Simulation summary

* Ga3Al3B2P8 [R3m], N substituting for P (site 1 of 8), 1 in 24: r²SCAN mean distance from the doped site to its nearest neighbour 1.271 Å, change in volume per atom 3.273 %
* NaPb₂O₆I [P2₁/c], chlorine dopant on an oxygen site (site 1 of 3), 1 out of 24: HSE (remark: doubtful: a label or description may not fit the structure that was computed) mean distance from the doped site to its nearest neighbour 2.471 Å
* CsB₃H₃ [Fm3̄m], silicon dopant on a boron site, 1 out of 24: r²SCAN (remark: doubtful: the cell's symmetry or starting geometry may have kept it from a lower structure) mean distance from the doped site to its nearest neighbour 1.473 Å
* Ba2SrSeO6 [Fm-3m], P substituting for O, 1 in 24: r²SCAN mean distance from the doped site to its nearest neighbour 2.164 Å, change in volume per atom 4.525 %
* BaSr2MgSi2O8 [P-3m1], Cl substituting for O (6-fold site), 1 in 24: HSE (remark: doubtful: the result may have an error that comes from the set-up or the analysis) mean distance from the doped site to its nearest neighbour 2.360 Å
* zircon-type gadolinium orthovanadate, silicon dopant on an oxygen site, Si doping level: 12.5%: GGA-PBEsol (remark: doubtful: the cells may differ in a second way, such as a distortion that only some of them made, so their differences needn't come from the stated change) mean distance from the doped site to its nearest neighbour 1.747 Å
* KIBr₂ [R3̄m], tellurium dopant on a bromine site, 1 out of 14: r²SCAN mean distance from the doped site to its nearest neighbour 2.672 Å, change in volume per atom -11.64 %
* titanium trisulphide [P2₁/m], indium dopant on a sulfur site (site 1 of 3), 1 out of 24: r²SCAN+rVV10 mean distance from the doped site to its nearest neighbour 2.637 Å, change in volume per atom 3.805 %
* BaMnS₂O₈ [R3̄], hydrogen dopant on an oxygen site (3-fold site), 1 out of 32: r²SCAN (remark: doubtful: a label or description may not fit the structure that was computed) mean distance from the doped site to its nearest neighbour 1.596 Å
* LaLuNb2O8 [P2], Cl substituting for O (site 1 of 4), 1 in 16: HSE (remark: doubtful: the cells may differ in a second way, such as a distortion that only some of them made, so their differences needn't come from the stated change) mean distance from the doped site to its nearest neighbour 2.448 Å, change in volume per atom 11.01 %
* Lu2Ge2O7 [C2/m], Cl substituting for O (site 3 of 3), 1 in 21: HSE mean distance from the doped site to its nearest neighbour 2.622 Å, change in volume per atom 2.719 %
* HfCrN [P4/nmm], manganese dopant on a chromium site, 1 out of 8: r²SCAN (remark: doubtful) mean distance from the doped site to its nearest neighbour 2.084 Å
* SrCa₂TeO₆ [R3̄], hydrogen dopant on an oxygen site, 1 out of 18: HSE (remark: doubtful: a label or description may not fit the structure that was computed) mean distance from the doped site to its nearest neighbour 2.283 Å
* SiC₂N₄ [Pn3̄m], fluorine dopant on a nitrogen site, 1 out of 16: HSE mean distance from the doped site to its nearest neighbour 1.577 Å, change in volume per atom 0.989 %
* RbAgH₂Br₄ [I222], oxygen dopant on a bromine site, 1 out of 16: r²SCAN mean distance from the doped site to its nearest neighbour 0.973 Å, change in volume per atom -2.039 %
* BaP₂O₄H₄ [Ccce], chlorine dopant on an oxygen site, 1 out of 16: r²SCAN+D3(BJ) mean distance from the doped site to its nearest neighbour 2.495 Å, change in volume per atom 4.535 %